With LAK, we obtain for an O vacancy in a sandwich of monoclinic HfO2(010) between Mo(110) electrodes (1.6 Å from the outermost atomic plane of the electrode at interface 1, coordinated by 2 Hf and 2 Mo, 9.4×10¹³ cm⁻²) (remark: one site in one model; only its sign was checked against measurements) a shift of the electron barrier (positive if the effective work function rises) of 0.04 eV.
With r²SCAN+rVV10, we obtain for the (010) surface of α-MoO3 with 3.1 HF per nm² adsorbed on the clean surface (cell area 1.29 nm²) (remark: the slab may be too thin) a mean Bader charge (added H bonded to 1 F) of 0.76 e and a mean H-F bond length (added H bonded to 1 F) of 0.958 Å.
Calculations on CH2CCHCHCHCHCC* on Si-terminated PtSi(011) (setting with b < a < c) with rev-vdW-DF2 yield a shortest bond from adsorbate C to surface Si of 1.79 Å and a longest C-C bond length within the adsorbate of 1.53 Å.
Calculations on an adlayer of atomic Br on Rh(111) (1.01 nm² cell) with rev-vdW-DF2 yield a mean formation energy per adsorbate (1.0 per nm², against Br2(g)) of -2.17 eV, a mean formation energy per adsorbate (3.0 per nm², against Br2(g)) of -2.15 eV, a mean formation energy per adsorbate (4.0 per nm², against Br2(g)) of -2.14 eV, a mean formation energy per adsorbate (5.0 per nm², against Br2(g)) of -2.07 eV, a mean formation energy per adsorbate (6.0 per nm², against Br2(g)) of -1.99 eV and a mean formation energy per adsorbate (7.0 per nm², against Br2(g)) of -1.91 eV.